Simulation summary

1. Y2PtAg in Amm2: r2SCAN meta-GGA formation energy -0.8 eV per atom